Simulation summary

When LiTa2 [P2_1/m, #11] (at a pressure of 15 GPa) is calculated with hybrid DFT (HSE06), the density of states N(E) averaged over approximately EF ± 0.2 eV is 0.617 states/eV per atom.
When sulphur trioxide [P2_1/c, #14] (+1.5% shear, axes [001] and [010]) is calculated with r2SCAN+D3(BJ), the lowest optical-branch frequency at the BZ center (negative for an imaginary mode) is 47.52 cm⁻¹.
When YBiO2I2 [P4mm] is calculated with SevenNet-l3i5+D3(BJ) (machine-learned potential), the lowest optical-branch frequency at the BZ center (negative for an imaginary mode) is 50.60 cm⁻¹.
When Ga2Ca3Sb4 [C2/c, #15] is calculated with r2SCAN+SOC, the formation energy is -0.8 eV/atom.
When Al4NbHf [F-43m, #216] is calculated with PET-MAD-S 1.6 (machine-learned potential), the lowest optical-branch frequency at the BZ center (negative for an imaginary mode) is 136.5 cm⁻¹.
We ran hybrid DFT (HSE06) on Al3Co2Mg [P4/mmm, #123] (remark: doubtful: it includes the strain energy of another functional's geometry) and found that its formation energy is -0.2 eV/atom.
We ran DFT-PBEsol on Sr4PtAu [P4/mmm] and found that its formation energy is -0.5 eV/atom.
When Sr4Po3S [Pm-3m, #221] is calculated with r2SCAN+D3(BJ)-ATM (remark: without LO-TO splitting), the top zone-centre optical mode is 140 cm⁻¹.
Measurements on unstrained Ta (Im-3m) find a band gap of 0 eV (a metal, no gap). We ran hybrid DFT (HSE06) on Ta [Im-3m] (-1.5% biaxial strain in the (111) plane) and found that its calculated electronic band gap is 0.0 eV.
We ran HISS on ZnAgCuSiSTe3 [P1, #1] and found that its isotropic aggregate VS is 2.099 km s⁻¹ and its Debye temperature from elastic constants is 236.8 K.
Measurements on Te (hexagonal-rhombohedral, metallic, P3121) find a density of 6.24 g/cm³. When tellurium [Cmmm, #65] is calculated with r2SCAN+D3(BJ) (remark: doubtful: the cell's symmetry or starting geometry may have kept it from a lower structure), the volumetric mass density is 6.674 g/cm3, the average nearest-neighbor distance ⟨dNN⟩ is 3.142 Å, the lattice parameter along the a axis is 4.361 Å, the cell parameter along the b axis is 4.634 Å, the c lattice constant is 3.142 Å and the average Te-site bond length (first coordination sphere) is 3.142 Å.
We ran evGW0@r2SCAN on MgCu2GeSe4 [I-42m] (+3% uniaxial strain along [001]) and found that its calculated Eg (direct) is 0.833 eV.
We ran mBEEF on SrGeTa2O8 [C2/m, #12] (remark: doubtful) and found that its directionally averaged hole effective mass (harmonic mean) is 2.163 m0.
We ran DFT-PBEsol on Zn4CaSe4Te [Imm2, #44] and found that its directionally averaged hole effective mass (harmonic mean) is 0.626 m0.
When NiCuRu2 [Pmm2, #25] is calculated with DFT (LDA), the calculated electronic band gap is 0.0 eV.
We ran hybrid DFT (HSE06) on W2Ru [Cmmm] (remark: doubtful: it includes the strain energy of another functional's geometry) and found that its formation energy is 0.2 eV/atom.